Computed values

rev-vdW-DF2 run on the reaction Al(N(CH3)2)(Cp)* → Al(N(CH3)2)* + (Cp)* on Al/Rh-terminated RhAl(110) (remark: this method puts whole depositions too far uphill) finished: reaction energy with each species adsorbed separately = -0.19 eV
B3LYP-D4/C-PCM with no outer waters run on [Ce(OH)(H2O)7]2+ cation in aqueous media, dodecahedral, doublet finished: highest harmonic vibrational frequency = 3869 1/cm